r2SCAN+rVV10 predicts that the reaction Ni(PF3)* → Ni(PF3)(g) at the added Ni atom (originally bonded to 3 Ni) on Ni(111) with a single adatom (1.30 nm² cell) (remark: not checked against measurements; a state may be metastable) has an energy change on desorption of the etch product of 3.45 eV.